{"formula": "tantalum monocarbide (TaC)", "sg": "Fm-3m, no. 225", "case": "chlorine trapped by the tantalum vacancy, Cl adjacent to 5 Ta and 9 C, with off-site displacement of host C", "xc": "PBEsol on rescaled r²SCAN geometries", "remark": "not checked against measurements; the small cell strains the interstitial, raising its energy", "interstitial Cl–vacancy binding energy without zero-point correction (positive = attractive) [eV]": 5.35, "Cl–vacancy binding energy (relative to interstitial Cl, positive for attraction, with r2SCAN ZPE correction) [eV]": 5.35}
{"formula": "ditantalum nitride (Ta2N)", "sg": "P-31m, no. 162", "case": "chlorine trapped by the tantalum vacancy, 5 Ta and 4 N around the chlorine atom", "xc": "RPBE on rescaled r²SCAN geometries", "remark": "not checked against measurements; the lowest interstitial has a host atom off its site, which may take a high barrier to reach", "interstitial Cl–vacancy binding energy without zero-point correction (positive = attractive) [eV]": 4.54, "Cl–vacancy binding energy (relative to interstitial Cl, positive for attraction, with r2SCAN ZPE correction) [eV]": 4.56}
{"formula": "platinum dialuminide (PtAl2)", "sg": "Fm-3m, no. 225", "case": "chlorine trapped by the aluminum vacancy, 4 Pt and 6 Al around the chlorine atom", "xc": "RPBE on rescaled r²SCAN geometries", "remark": "not checked against measurements; a lower, broken-up form of the interstitial isn't counted", "interstitial Cl–vacancy binding energy without zero-point correction (positive = attractive) [eV]": 2.32, "Cl–vacancy binding energy (relative to interstitial Cl, positive for attraction, with r2SCAN ZPE correction) [eV]": 2.32}
{"formula": "tantalum mononitride (TaN)", "sg": "P-62m, no. 189", "case": "chlorine trapped by the tantalum vacancy, most stable of the nonequivalent Ta vacancy sites, Cl with 1 Ta and 6 N neighbors", "xc": "r²SCAN+rVV10 on rescaled r²SCAN geometries", "remark": "not checked against measurements; the small cell strains the interstitial, raising its energy; includes the vacancy's move to another kind of site", "interstitial Cl–vacancy binding energy without zero-point correction (positive = attractive) [eV]": 3.79, "Cl–vacancy binding energy (relative to interstitial Cl, positive for attraction, with r2SCAN ZPE correction) [eV]": 3.81}